shorted MIM capacitor with a wurtzite Al0.67Sc0.33N(0001) dielectric and Mo(110) electrodes, 8 cation planes thick, ordered alloy with zigzag chains of the rarer cation, bcc Mo strained to fit the film, abrupt single-domain model, with Nb in place of the metal of the electrode's first plane at its top interface, polarized away from the top interface, at the interface that the polarization points away from / r²SCAN+rVV10 (remark: not checked against measurements) / N_contacts/A for Sc(film)–Nb(electrode) 15.7 per nm² / shortest contact distance between film Sc and electrode Nb atoms 2.81 Å / mean interfacial bond length between film Sc and electrode Nb 3.36 Å